Calculated properties

We ran hybrid DFT (HSE06) on a substitutional aluminum impurity at the carbon site (AlC) in 4H-SiC (4H polytype, off-site Al_C(h) resembling Al_i next to V_C, charge state +4, 1 unpaired electron) (remark: rough, as its electronic state depends on the k-points) and found that its on-site force constant of Al along the softest direction is 14.4 eV/Å², its Al self-force constant in the principal direction of intermediate stiffness is 21.5 eV/Å² and its on-site force constant of Al along the stiffest direction is 22.8 eV/Å².
We ran DFT (PBEsol) on an aluminum interstitial defect (Al_{i}) in InP (net charge: +2, unpaired electrons: 1) and found that its onsite force constant Φii of the aluminum atom along any direction is 7.0 eV/Å².